transition-state theory on optB88-vdW//r²SCAN+rVV10 gives MoCl5 adsorbed on a full inhibitor layer of benzoic acid (bound by PhCOOH + OH* → C7H5O2* + H2O; 4.5 per nm²), less one molecule per cell, on amorphous Al2O3 with 7.2 OH/nm² (in-plane cell area 1.11 nm², pressure of the gas 10 Pa) (remark: not checked against measurements; one patch of a glass that a learned potential made; the slab has a lower form; with estimated vibrations) a log10 of the equilibrium fractional coverage by the intact molecule, ignoring reactions (400 °C) of -6.3.
r²SCAN+rVV10 gives MoO2Cl2 adsorbed on (110) face of tungsten with a half monolayer of atomic oxygen adsorbed in threefold hollow positions (2×1 periodicity) (cell footprint 1.13 nm²) (remark: not checked against measurements; a bond of the adsorbed molecule is much longer than in the gas) a molecular adsorption energy (negative if bound) of -2.50 eV.